At the r2SCAN level, K₂TlTaSe₄ in No. 121 ((001) plane strained biaxially by -2.4%) shows a strain perpendicular to the (001) plane of 0.695 %.
According to r2SCAN+SOC, Zr4GaSnN2 in P-6m2 has a ΔHf of -1.25 eV/atom.
At the PET-MAD-S 1.6 (machine-learned potential) level, NbHfC in No. 156 (remark: doubtful: the cell is unstable against strain in DFT) shows a C44 of 43.11 GPa, a polycrystalline Poisson's ratio ν (Hill average) of 0.309, a polycrystalline longitudinal sound velocity of 5.014 km s⁻¹, a S-wave velocity of the polycrystalline material of 2.635 km s⁻¹ and a ΘD (elastic) of 355.9 K.
At the SCAN+rVV10 level, CaLaTi4Ir6 in I4/mmm shows a ΔHf of -0.92 eV/atom.
At the LDA level, CdIn2SnO6 in R-3 shows a ΔHf of -1.74 eV/atom.
At the PBEsol+D3 level, MgHg5Se4Te2 in P3m1 shows an atomic volume of 30.1 Å³ per atom.
At the PET-OMat-S (machine-learned potential) level, SiNbC₂ in No. 141 shows a lowest zone-center optical phonon frequency (negative if imaginary) of -247.4 cm-1.
According to SevenNet-l3i5 (machine-learned potential), ordered Cs₁.₅Rb₀.₅CuP in No. 6 ((100) plane strained biaxially by -1.2%) (remark: doubtful: it relaxed to a cell whose proportions differ from the given one's by over 8%) has an energy relative to the unstrained structure of 0.548 meV/atom and a half-trace of the in-plane stress tensor (compression negative) of -0.226 GPa.
At the GFN1-xTB (tight binding) level, SnSi₄Ge₂C in No. 8 ((001) plane strained biaxially by -1.5%) (remark: without LO-TO splitting) shows a highest-frequency Γ mode without LO–TO splitting of 639 cm-1.
According to HSE06, Li₂RaGeSe₄ in No. 121 ((001) plane strained biaxially by -1.6%) has an atomic volume of 26.4 Å³ per atom.
At the GW (G0W0@r2SCAN) level, CsYIn₂Br₆ in No. 146 shows a computed electronic band gap of 5.23 eV.
According to HSE06, Y₂Ag₂Ga in No. 65 (at the lattice parameters of Y₂Cu₂Ga) has a near-Fermi-level density of states (DOS, window half-width ≈ 0.2 eV) of 0.453 states/eV per atom.
According to LDA, Ga₃SbN₃As in No. 156 (remark: without LO-TO splitting) has a highest-frequency Γ mode without LO–TO splitting of 718 cm-1.
At the OFR2 level, Ti₂NbAl₃ in No. 65 shows a near-Fermi-level density of states (DOS, window half-width ≈ 0.2 eV) of 0.650 states/eV per atom.
According to r2SCAN, Pd2Au in I4/mmm has a resistivity–mean free path product in the basal plane of 7.170 10⁻¹⁶ Ω m² and a c-axis resistivity scaling figure of merit (ρ0λ) of 9.055 10⁻¹⁶ Ω m².
At the vdW-DF-C09 level, In₂AlSbAs₂ in No. 156 (remark: doubtful: it includes the strain energy of another functional's geometry) shows a ΔHf of -0.17 eV/atom.
At the PBEsol level, Cs₃Ag₃Sb₂ in No. 166 shows a computed electronic band gap of 1.22 eV.
At the r2SCAN level, ordered Cs₀.₅Rb₀.₅K₂TeH in No. 139 (ε_[110] = -4.5%, uniaxial) shows an avg. transverse strain εT of 1.034 %.
According to r2SCAN+SOC, Sr₄NiPtCu₂P₄ in No. 44 ((001) plane strained biaxially by +2%) has an energy relative to the unstrained structure of 7.560 meV/atom and a half-trace of the in-plane stress tensor (compression negative) of 2.912 GPa.
At the r2SCAN level, MgHfO₃ (magnesium hafnate) in No. 12 shows a ΔHf of -3.24 eV/atom.
At the GLLB-SC level, ordered Cd₀.₂₅Zn₀.₇₅Se₀.₅Te₀.₅ in No. 8 shows a me* of 0.11 m₀.
According to LDA, YTlSSe in No. 187 has a ΔHf of -1.51 eV/atom.
According to r2SCAN+D3(BJ), Ag₂InBS₄ in No. 82 (+3% biaxial (001) strain at constant perpendicular cell length) has an energy relative to the unstrained structure of 17.13 meV/atom and a half-trace of the in-plane stress tensor (compression negative) of 4.281 GPa.
At the r2SCAN level, KLi₃AgNBr₂ in No. 160 (remark: doubtful: the cell and its end members may not have kept one structure) shows a mixing energy relative to KLi₄NBr₂ and KAg₄NBr₂ in the R3̄m structure of -37.73 meV/atom.
At the rVV10 level, SnHfV₂S₈ in No. 10 (at the lattice parameters of SnHfNb₂S₈) (remark: without LO-TO splitting) shows a highest-frequency Γ mode without LO–TO splitting of 319 cm-1.
According to HSE06+D3(BJ), Hf₂TiS₆ in No. 164 (remark: without LO-TO splitting) has a highest-frequency Γ mode without LO–TO splitting of 384 cm-1.
At the HSE06 level, CeZrPd₂Sb₂ in No. 12 (ε_[112̄0] = -3%, uniaxial) shows a net magnetic moment μ of 0.00 μ_B/atom.
At the PBEsol level, SrAgCuSi₂ in No. 22 shows a near-Fermi-level density of states (DOS, window half-width ≈ 0.4 eV) of 0.321 states/eV per atom and a highest phonon frequency at q = 0 for the cell used in the calculation of 382.7 cm-1.
At the rMS-RPBEl level, LaLi₅F₈ in No. 119 shows a computed Eg (direct) of 7.076 eV.
According to PBEsol, NaGeAs in No. 156 has a ΔHf of -0.25 eV/atom.
According to r2SCAN, VTiSiC₃ in No. 156 (at 1.5 GPa) has a volumetric change of -0.740 %.
At the PBEsol level, MgZr₂In in No. 65 shows an atomic volume of 21.1 Å³ per atom.